{"formula": "BaBi2Mn2O8", "sg": "R-3, #148", "xc": "PBE+U", "net moment [μB/atom]": 0.00}
{"formula": "CrTiCN", "sg": "Cm, #8", "xc": "DFT-LDA", "net moment [μB/atom]": 0.00}
{"formula": "CdMnS2", "sg": "Cm, #8", "case": "ε = -2.4% along [010], all other strain components zero", "xc": "GGA-PBEsol", "net moment [μB/atom]": 0.00}
{"formula": "Fe3Co2", "sg": "I4/mmm", "case": "+1.5% biaxial strain in the (001) plane", "xc": "revPBE", "net moment [μB/atom]": 2.28}
{"formula": "NaNi2O3", "sg": "C2/m, #12", "xc": "r²SCAN", "net moment [μB/atom]": 0.42}
{"formula": "VAlO3", "sg": "R32", "case": "+3% uniaxial strain along [11-20], other dimensions held", "xc": "GGA-PBEsol", "net moment [μB/atom]": 0.40}
{"formula": "TaCrN2", "sg": "P-3m1, #164", "xc": "GGA-PBE", "remark": "doubtful", "net moment [μB/atom]": 0.37}
{"formula": "SbInNi2O6", "sg": "R3", "xc": "SCAN", "net moment [μB/atom]": 0.00}
{"formula": "Ca2FeVO6", "sg": "P4/mmm", "xc": "GGA-PBE", "net moment [μB/atom]": 0.29}
{"formula": "TlCrO2F2", "sg": "P2_1/m, #11", "xc": "r²SCAN", "net moment [μB/atom]": 0.00}
{"formula": "AgCo3", "sg": "Pmmm, #47", "xc": "r²SCAN", "net moment [μB/atom]": 1.41}
{"formula": "PtVSi", "sg": "P6_3/mmc, #194", "xc": "GGA-PBEsol", "net moment [μB/atom]": 0.13}
{"formula": "Hf2VN3", "sg": "P2/m, #10", "xc": "TPSS", "net moment [μB/atom]": 0.28}
{"formula": "manganese selenophosphate (MnPSe3)", "sg": "C2, #5", "xc": "PBE+D2", "net moment [μB/atom]": 0.00}
{"formula": "ReVS2Se2", "sg": "P-6m2", "xc": "r2SCAN+rVV10", "net moment [μB/atom]": 0.23}
{"formula": "Fe2AsI", "case": "ultrathin sheet, +0.5% in-plane uniaxial strain perpendicular to the shortest lattice vector", "xc": "rVV10", "net moment [μB/atom]": 1.27}
{"formula": "manganese monoarsenide (MnAs)", "sg": "Pnma, #62", "case": "under biaxial strain of -1.5% in the (001) plane", "xc": "DFT-LDA", "net moment [μB/atom]": 0.74, "measured": "unstrained MnAs (phase not stated): saturation moment per atom = 1.7 μB (saturation moment at 0 K)"}
{"formula": "titanium(II) chloride (TiCl2)", "sg": "Fm-3m, #225", "xc": "GGA-PBEsol", "net moment [μB/atom]": 0.67}
{"formula": "ordered Hf0.5Zr0.5VO4", "sg": "C222, #21", "xc": "GGA-PBEsol", "net moment [μB/atom]": 0.17}
{"formula": "CoPdF4", "sg": "Cmmm, #65", "xc": "LAK", "remark": "doubtful: the run may have ended in a false, metastable or unconverged electronic or spin state", "net moment [μB/atom]": 0.55}
{"formula": "Heusler Ni2MnSn", "sg": "Fm-3m, #225", "xc": "GGA-PBEsol", "net moment [μB/atom]": 0.98, "measured": "saturation moment per atom = 1.01 μB (L21)"}
{"formula": "manganous sulfide (MnS)", "sg": "R-3m, #166", "case": "cell parameters taken from MnSe", "xc": "r²SCAN", "net moment [μB/atom]": 0.00}
{"formula": "La2ScRuO6", "sg": "Fm-3m, #225", "xc": "rSCAN", "net moment [μB/atom]": 0.10}
{"formula": "Ca2LaRuO6", "sg": "R-3, #148", "case": "cell parameters taken from Sr2LaRuO6", "xc": "r²SCAN", "net moment [μB/atom]": 0.30}